Calculations on the reaction Hf-O + NH3 → Hf-NH2 + H-O of one molecule with one Hf-O bond in Hf2Si2O5N2 in the amorphous state (at one 2.33 Å bond picked as typical, with the attacked Hf bonded to 5 O and 2 N, and the leaving O to 1 Si and 2 Hf at angles of 87° and 108° to the bond, with the molecule beside it, before it reacts) with r²SCAN+rVV10 (remark: a learned potential made the glass; other bonds change too) yield a distance from the attacked Hf to the leaving O of 2.27 Å, a distance from the attacked Hf to the molecule's N of 3.41 Å, a distance from the molecule's N to the transferred H of 1.02 Å and a distance from the leaving O to the transferred H of 2.90 Å.